Simulation summary

r2SCAN+rVV10 predicts that Cd substituting for In in In2Ga4As3Sb3 in P31m (1 in 6) (remark: doubtful: it includes the strain energy of another functional's geometry) has a substitution energy of 0.51 eV.